MnCu4C2S2 in P-1
functional: r2SCAN+rVV10
cohesive energy: 4.87 eV/atom
N(E_F): 0.251 per eV per atom

monoclinic NbO2 (niobium dioxide) in P21/c, spin-unpolarized
functional: r2SCAN
cohesive energy: 6.79 eV/atom
N(E_F): 0.119 per eV per atom
measured: NbO2 (tetragonal, I41/a): cohesive energy = 6.9272 eV per atom (0 K)